Within DFT-r2SCAN, a neutral Sn vacancy (V_{Sn}) in potassium tin selenide (K2SnSe3) (P-1) (36-atom cell, from the pure elements) is found to have a ΔEf of 2.42 eV. Ge substituting for B (site 1 of 2) in Ga2AlB2As5 (Cm) (1 in 12) was studied in DFT-PBEsol (remark: doubtful), where its substitutional energy equals 0.05 eV. Within DFT-r2SCAN, substitutional Si on the Sn site (Si_{Sn}) (site 1 of 2) in tin germanide (SnGe) (P-4m2) (1 in 16) is found to have a unit-cell parameter a of 4.305 angstrom, a cell parameter along the c axis of 12.23 angstrom, an average distance from the dopant site to its 4 nearest neighbors of 2.539 angstrom and a relative change in volume per atom of -1.829 %. Within SOGGA11, Pt substituting for Ni (site 2 of 3) in Ba6Ni5O15 (R32) (1 in 5) is found to have a net spin magnetisation per cell of 2 μ_B and a maximum local spin moment of 1.495 μ_B. The (10-10) surface of PtCu4Ga intermetallic (P-3m1) (10.8 Å film) was studied in DFT-r2SCAN, where its average nearest-neighbour interatomic distance equals 2.475 angstrom, its vertical distance between the film's topmost and bottommost nuclei equals 8.998 angstrom and its shortest interatomic distance equals 2.457 angstrom. Ti4VGa5 intermetallic (P4/mmm) was studied in DFT-PBEsol, where its electronic density of states near the Fermi level (within about 0.2 eV) equals 0.669 states/eV per atom. Within rVV10, NbMo2Se2Te4 (P3m1) is found to have an electronic density of states near the Fermi level (within about 0.4 eV) of 0.538 states/eV per atom. Within DFT-PBEsol, substitutional Sc on the Hf site (Sc_{Hf}) in o-hafnium(IV) oxide (Pca21) (1 in 8) is found to have a substitutional energy of 2.57 eV. Within DFT-r2SCAN, a neutral Al vacancy (V_{Al}) in TiCoAl intermetallic (Cmcm) (36-atom cell, from the pure elements) is found to have a ΔEf of 3.18 eV. Within DFT-HSE06, a two-dimensional structure of indium zirconium selenide (In2ZrSe3) (P21/m) (1 layer) (remark: doubtful: it includes the strain energy of another functional's geometry) is found to have a formation energy from the elements of -0.93 eV/atom. Within mBEEF, the (110) surface of Ti5Ru4Ga intermetallic (P4/mmm) (8.7 Å film) is found to have a work function Φ of 4.68 eV. Within DFT-r2SCAN, LiZrCu4 intermetallic (F-43m) is found to have an electronic density of states near the Fermi level (within about 0.4 eV) of 0.510 states/eV per atom. The (11-20) surface of lanthanum zirconium nickel germanide (LaZrNi2Ge2) (P-3m1) (4.2 Å film) was studied in HISS, where its electronic density of states near the Fermi level (within about 0.2 eV) equals 0.675 states/eV per atom. A neutral Ba vacancy (V_{Ba}) in barium iron nickel phosphide (BaFeNiP2) (C2) (30-atom cell) was studied in GAM, where its electronic density of states near the Fermi level (within about 0.4 eV) equals 0.562 states/eV per atom, its net spin magnetisation per cell equals 0.000 μ_B and its maximum local spin moment equals 2.283 μ_B. Within DFT-PBEsol, P substituting for B in β-WB (Cmcm) (7.14% P) is found to have an electronic density of states near the Fermi level (within about 0.4 eV) of 0.386 states/eV per atom. Substitutional Cu on the Co site (Cu_{Co}) (site 3 of 4) in Ta2MoCo9 intermetallic (P4/mmm) (1 in 36) was studied in DFT-PBEsol, where its substitutional energy equals 0.58 eV. A neutral O interstitial in YAl6 (P4/nbm) (28-atom cell, Al-rich) was studied in DFT-r2SCAN, where its ΔEf equals -3.62 eV. Within DFT-HSE06, a neutral Te vacancy (V_{Te}) (site 1 of 3) in Pb8Se3Te5 (Pmm2) (32-atom cell) is found to have an average displacement of first-nearest-neighbor atoms away from the defect site of -0.127 angstrom and a largest displacement of a host atom of 0.396 angstrom. Within HSE12, the (001) surface of IrNi2 intermetallic (I4/mmm) (20.6 Å film) is found to have an electronic density of states near the Fermi level (within about 0.2 eV) of 0.792 states/eV per atom. Within DFT-PBEsol, Ba4GeBr4 (C2/m) (remark: without LO-TO splitting) is found to have a maximum zone-center phonon frequency (no LO-TO splitting) of 144 cm^-1. Pb4CdS3Se2 (R3m) was studied in EV93 (remark: doubtful), where its average electron effective mass equals 0.20 m0. Within DFT-PBEsol, substitutional Pt on the Pd site (Pt_{Pd}) in B20 PdAl (1 in 16) is found to have a substitutional energy of -0.32 eV. Within DFT-r2SCAN, the (100) surface of Pd4AuSn intermetallic (C2/m) (8.4 Å film) is found to have a γ_surf of 1.48 J/m². Substitutional Fe on the S site (Fe_{S}) in SO3 (sulfur(VI) oxide) (P21/c) (1 in 8) was studied in r²SCAN+rVV10, where its net spin magnetisation per cell equals 2 μ_B and its maximum local spin moment equals 1.166 μ_B.